Q: What does r2SCAN+rVV10 give for P21/c La2Si2O7(001) on Fm-3m Al(100) (remark: this method missed its lab check)?
A: The static permittivity of the film's bulk crystal along the normal is 10.7 and the electronic permittivity of the film's bulk crystal along the normal is 3.27.

Q: What does r2SCAN+rVV10 give for the orthorhombic Si₂CN₄ (100)/cubic Nb (100) interface (remark: this method missed its lab check)?
A: The static permittivity of the film's bulk crystal along the normal is 5.17 and the electronic permittivity of the film's bulk crystal along the normal is 2.85.

Task: estimate the r2SCAN+rVV10 result for the tetragonal HfO₂ (100) (distorted by relaxation)/cubic RuAl (110) interface (remark: this method missed its lab check).
Answer: static permittivity of the film's bulk crystal along the normal 89.9 and electronic permittivity of the film's bulk crystal along the normal 4.92

Task: estimate the r2SCAN+rVV10 result for P42/nmc HfO2(001), distorted by relaxation, on P63/mmc Ru(10-11) (remark: this method missed its lab check).
Answer: static permittivity of the film's bulk crystal along the normal 16.9 and electronic permittivity of the film's bulk crystal along the normal 4.48

Q: What does r2SCAN+rVV10 give for the rhombohedral Ga₂O₃ (0001)/graphene interface (remark: this method missed its lab check)?
A: The static permittivity of the film's bulk crystal along the normal is 17.9 and the electronic permittivity of the film's bulk crystal along the normal is 3.95.

Task: estimate the r2SCAN+rVV10 result for P63mc AlN(11-20) on P42/mnm MoO2(100) (remark: this method missed its lab check).
Answer: static permittivity of the film's bulk crystal along the normal 7.74 and electronic permittivity of the film's bulk crystal along the normal 4.19

Task: estimate the r2SCAN+rVV10 result for the trigonal Si₃N₄ (101̄0)/cubic Al (110) interface, which rearranged (remark: this method missed its lab check).
Answer: static permittivity of the film's bulk crystal along the normal 7.84 and electronic permittivity of the film's bulk crystal along the normal 4.07

Task: estimate the r2SCAN+rVV10 result for Fd-3m MgAl2O4(110) on Im-3m Nb(110) (remark: this method missed its lab check).
Answer: static permittivity of the film's bulk crystal along the normal 7.88 and electronic permittivity of the film's bulk crystal along the normal 2.94

Task: estimate the r2SCAN+rVV10 result for the hexagonal BN (0001)/1L-WSe₂ interface (remark: this method missed its lab check).
Answer: static permittivity of the film's bulk crystal along the normal 3.34 and electronic permittivity of the film's bulk crystal along the normal 2.77

Q: What does r2SCAN+rVV10 give for the orthorhombic LaYO₃ (100)/cubic Ni (110) interface (remark: this method missed its lab check)?
A: The static permittivity of the film's bulk crystal along the normal is 27.6 and the electronic permittivity of the film's bulk crystal along the normal is 4.32.

Q: What does r2SCAN+rVV10 give for the orthorhombic SrZrO₃ (010)/cubic RuAl (100) interface (remark: this method missed its lab check)?
A: The static permittivity of the film's bulk crystal along the normal is 36.0 and the electronic permittivity of the film's bulk crystal along the normal is 4.25.

Task: estimate the r2SCAN+rVV10 result for the tetragonal ZrO₂ (100) (distorted by relaxation)/cubic Au (110) interface (remark: this method missed its lab check).
Answer: static permittivity of the film's bulk crystal along the normal 65.0 and electronic permittivity of the film's bulk crystal along the normal 5.29

Task: estimate the r2SCAN+rVV10 result for P4/nmm LaOF(100) on monolayer WSe2 (remark: this method missed its lab check).
Answer: static permittivity of the film's bulk crystal along the normal 14.9 and electronic permittivity of the film's bulk crystal along the normal 3.55

Task: estimate the r2SCAN+rVV10 result for Pca21 HfO2(100) on Fm-3m Cu(100) (remark: this method missed its lab check).
Answer: static permittivity of the film's bulk crystal along the normal 18.5 and electronic permittivity of the film's bulk crystal along the normal 4.67

Q: What does r2SCAN+rVV10 give for the tetragonal LaOCl (001)/cubic Cu (100) interface (remark: this method missed its lab check)?
A: The static permittivity of the film's bulk crystal along the normal is 10.5 and the electronic permittivity of the film's bulk crystal along the normal is 3.95.

Q: What does r2SCAN+rVV10 give for the hexagonal BN (0001)/cubic Pt (111) interface (remark: this method missed its lab check)?
A: The static permittivity of the film's bulk crystal along the normal is 3.34 and the electronic permittivity of the film's bulk crystal along the normal is 2.77.